{"formula": "rhombohedral Nb2AgLiO6", "sg": "R-3", "xc": "at 0 K, the Pockels tensor", "maximum clamped Pockels coefficient r^S [pm/V]": 0.00, "maximum clamped EO figure of merit n³r/εr (εr in the field direction) [pm/V]": 0.00, "constant-strain EO figure of merit n³r in the most favorable direction [pm/V]": 0.0}
{"formula": "monoclinic GaAlP2O8", "sg": "C2", "xc": "at 0 K, r2SCAN", "maximum clamped Pockels coefficient r^S [pm/V]": 0.81, "maximum clamped EO figure of merit n³r/εr (εr in the field direction) [pm/V]": 0.66, "constant-strain EO figure of merit n³r in the most favorable direction [pm/V]": 2.9}
{"formula": "monoclinic NbMg2N3", "sg": "Cc", "xc": "at 0 K, r2SCAN+rVV10", "maximum clamped Pockels coefficient r^S [pm/V]": 20.02, "constant-strain EO figure of merit n³r in the most favorable direction [pm/V]": 438.2, "maximum clamped EO figure of merit n³r/εr (εr in the field direction) [pm/V]": 15.15}
{"formula": "CuPt-ordered Ga0.5Al0.5As", "xc": "at 0 K, r2SCAN", "maximum clamped Pockels coefficient r^S [pm/V]": 2.12, "n³r^S/ε in the optimum orientation (ε ∥ applied field) [pm/V]": 5.52, "largest product of refractive index cubed and clamped Pockels coefficient [pm/V]": 65.2}